Calculated properties

[revPBE+D3(BJ)] η-AuSn4 in Ccce, orthorhombic (remark: doubtful): DOS within ~0.2 eV of EF = 0.426 states/eV per atom